Simulation summary

Q: What does RPBE give for the (11-20) surface of Cd2AsCl (P3m1) (6.7 Å film) (remark: doubtful: it includes the strain energy of another functional's geometry)?
A: The surface energy is 0.16 J m-2.

Task: estimate the DFT (PBEsol) result for ordered Ta0.5Nb0.5Sb (P1).
Answer: unit-cell parameter a 6.597 Å, cell length b 7.375 Å and c lattice constant 8.275 Å